* free-standing (001) slab of monoclinic (P21/c) ZrO2 with 6 cation layers, bare 2×1 supercell of 54 Å² with 2 In substituting for Zr and 1 O vacancy, dopants in cation layer 2 from the surface: r2SCAN+rVV10 (remark: not checked against measurements) dopant solution energy per In atom, bixbyite In2O3 consumed and monoclinic ZrO2 released 0.630 eV per In, E_vac offset change vs. undoped film (dopant-side face − far face) -1.12 eV